{"compound": "Gd5Ge3O", "space_group": "P63/mcm", "method": "r²SCAN", "remark": "metallic, and in good metals electrons carry most of the heat", "bulk-to-shear modulus ratio": 1.57, "speed of sound (longitudinal) [km/s]": 4.31, "transverse elastic wave velocity v_t [km/s]": 2.53, "Debye sound velocity v_D [km/s]": 2.80, "T_D [K]": 297, "κ_min [W/mK]": 0.66}
{"compound": "Sr3Au2Al7", "space_group": "R-3m", "method": "r²SCAN", "remark": "metallic, and in good metals electrons carry most of the heat", "bulk-to-shear modulus ratio": 1.53, "speed of sound (longitudinal) [km/s]": 4.76, "transverse elastic wave velocity v_t [km/s]": 2.82, "Debye sound velocity v_D [km/s]": 3.12, "T_D [K]": 333, "κ_min [W/mK]": 0.74}
{"compound": "CrPd2Si3", "space_group": "Pmc21", "method": "r²SCAN", "remark": "metallic, and in good metals electrons carry most of the heat", "bulk-to-shear modulus ratio": 2.06, "speed of sound (longitudinal) [km/s]": 6.43, "transverse elastic wave velocity v_t [km/s]": 3.49, "Debye sound velocity v_D [km/s]": 3.90, "T_D [K]": 485, "κ_min [W/mK]": 1.3}
{"compound": "Zr3Pd2In3", "space_group": "P-62m", "method": "r²SCAN", "remark": "metallic, and in good metals electrons carry most of the heat", "bulk-to-shear modulus ratio": 2.56, "speed of sound (longitudinal) [km/s]": 4.60, "transverse elastic wave velocity v_t [km/s]": 2.33, "Debye sound velocity v_D [km/s]": 2.61, "T_D [K]": 285, "κ_min [W/mK]": 0.69}
{"compound": "MgCuAuGa", "space_group": "F-43m", "method": "r²SCAN", "remark": "metallic, and in good metals electrons carry most of the heat", "bulk-to-shear modulus ratio": 5.28, "speed of sound (longitudinal) [km/s]": 3.72, "transverse elastic wave velocity v_t [km/s]": 1.45, "Debye sound velocity v_D [km/s]": 1.64, "T_D [K]": 196, "κ_min [W/mK]": 0.59}
{"compound": "ordered Ba0.5Ca0.5As", "space_group": "P-6m2", "method": "r2SCAN+rVV10", "bulk-to-shear modulus ratio": 1.68, "speed of sound (longitudinal) [km/s]": 4.26, "transverse elastic wave velocity v_t [km/s]": 2.45, "Debye sound velocity v_D [km/s]": 2.72, "T_D [K]": 258, "κ_min [W/mK]": 0.52}
{"compound": "La5Sn2O12", "space_group": "C2/m", "method": "r²SCAN", "remark": "metallic, and in good metals electrons carry most of the heat", "bulk-to-shear modulus ratio": 2.63, "speed of sound (longitudinal) [km/s]": 5.68, "transverse elastic wave velocity v_t [km/s]": 2.85, "Debye sound velocity v_D [km/s]": 3.20, "T_D [K]": 379, "κ_min [W/mK]": 1.0}
{"compound": "BaCa2ZnSe4", "space_group": "Cmcm", "method": "r2SCAN+rVV10", "bulk-to-shear modulus ratio": 1.87, "speed of sound (longitudinal) [km/s]": 4.24, "transverse elastic wave velocity v_t [km/s]": 2.37, "Debye sound velocity v_D [km/s]": 2.64, "T_D [K]": 262, "κ_min [W/mK]": 0.56}